Simulation summary

Within rVV10, Re4S5Se3 (P3m1, trigonal) is found to have a density of states within about 0.4 eV of the Fermi energy of 0.951 states/eV per atom.
Within HSE12s, Cu4SrAs2 (R-3m, rhombohedral) is found to have a density of states within about 0.2 eV of the Fermi energy of 0.095 states/eV per atom.